compound; space group; case; theory; ΔE_f [eV]
Sn2Ru3Nb2; R3m, #160; neutral native ruthenium interstitial (Ru_i), 28-atom cell, chemical potentials of the pure elements; DFT-r2SCAN; 0.82
In3Ru2Sc3; P31m, #157; neutral ruthenium-on-scandium antisite defect (Ru_Sc), 24-atom cell, chemical potentials of the pure elements; PET-OMat-S (machine-learned potential); 1.85